## Ba2LuHfHO5 in Pmc21
r2SCAN results
theoretical E$_g$: 4.0 eV

## Al$_4$B$_{12}$Co$_{26}$LiNi$_{14}$Pr in R3m
r2SCAN results
remark: 4f levels left out
theoretical E$_g$: 0.0 eV